Computed values

The band of the Mo-O stretch of O bonded to Mo and Si (mixed with the Si-O stretch of O bonded to Mo and Si; motion of the slab's own bonds; one mode per cell) at the reacting site after the step O-H* + MoO2Cl2 → O-MoO2Cl* + HCl on OH/H-terminated Si(100)-(2×1) (one of each per dimer, all OH on the same side of the dimer row) (1.2 nm² cell) was studied in rev-vdW-DF2 (remark: the product may have lower forms), where its harmonic wavenumber equals 529 cm-1.
Within r2SCAN+rVV10, the band of the symmetric C-H stretch of CH3 bonded to Si (3 modes per cell) at the reacting site after the step O-H* + SiMe3(NMe2) → O-SiMe3* + HNMe2 on dried amorphous SiO<sub>2</sub> with strained, exposed Si sites and 1.4 free OH/nm² (1.5 nm² cell) (remark: such values missed their lab check in r2SCAN+rVV10; one small patch, and a learned potential made the glass; the product may have lower forms) is found to have a harmonic wavenumber (intensity-weighted mean) of 3014 cm-1, an anharmonic wavenumber (Morse estimate) of 2890 cm-1 and a harmonic wavenumber with D in place of H of 2166 cm-1.
Within HSE06 at r2SCAN's lattice, C on O's site next to Si on Hf's site in monoclinic HfO2 (P21/c) (charge +3, at a 3-fold site of O, C1 symmetry, local vibrational mode: the highest of 2, mainly a stretch of O-C) (remark: its lab check passed, but had no case like this) is found to have a harmonic wavenumber of 1295 cm-1.